| crystal | system | theory | remark | result |
|---|---|---|---|---|
| clean NiSi(010) with adsorbed O2, face indexed in Pnma with b the shortest axis | coverage 0.89 per nm², intact | r2SCAN+rVV10 | the thin slab distorts; the surface is metastable, as it has a lower form; at best metastable, as a reacted form is lower in r2SCAN+rVV10 | min. d(O–Si), adsorbate O to surface Si 1.69 Å; largest Δr(O–O) upon adsorption 0.286 Å |
| atomic O adsorbed on bare CoSi2(111), ending in a Si-Co-Si trilayer | coverage 0.91 per nm² | r2SCAN+rVV10 | a bond of the surface opens | min. d(O–Si), adsorbate O to surface Si 1.71 Å |
| OH on a-SiO2 with 4.1 F per nm² | coverage 0.69 per nm², intact | r2SCAN+rVV10 | one small patch, and a learned potential made the glass; the surface is metastable, as it has a lower form | min. d(O–Si), adsorbate O to surface Si 1.82 Å; largest change in oxygen-hydrogen bond length on adsorption 0.001 Å |